Computed values

Calculations on Cu-site Cd (CdCu) in orthorhombic copper platinum bismuth sulfide CuPtBiS$_{3}$ (space group P2$_{1}$2$_{1}$2$_{1}$, no. 19) (25% Cd doping) with optB88-vdW yield a calculated width of the largest electronic gap close to E$_{F}$ of 0.530 eV and a calculated energy gap between occupied and unoccupied states of 0.000 eV. With rev-vdW-DF2, we obtain for Mo substituting for Nb in a sheet of PdNb2Te6 (1 in 6) a density of electronic states g(E) within roughly 0.4 eV on either side of the Fermi level of 0.328 states/eV per atom.